DFT results

Within TM, Ag2 Ba1 Sr1 Zn2 in P-3m1 is found to have a density of states within about 0.4 eV of the Fermi energy of 0.697 states/eV per atom.
the (11-20) Bi1 Ca2 Sb1 surface in R3m (9.8 Å slab) was studied in GGA-PBEsol, where its WF equals 3.64 eV.
Within TM, the (11-20) lutetium scandate surface in P6_3/mmc (3.5 Å slab) (remark: doubtful: it includes the strain energy of another functional's geometry) is found to have a surface energy γ of 1.29 J m⁻².
Within GGA-PBEsol, the (100) surface of Au9Sn in C2/m (18.6 Å film) is found to have a computed band-gap energy of 0.00 eV.